crystal, functional, remark, total dielectric constant (electronic + ionic)
amorphous Si53Mg25La22 oxynitride with 27% N, r2SCAN, a learned potential made the glass, 11.7